Computed values

- V$_5$Mo$_3$ in Pmm2, using the Ti$_5$Mo$_3$ cell parameters: optB88-vdW density of states within about 0.2 eV of the Fermi energy 1.301 states/eV per atom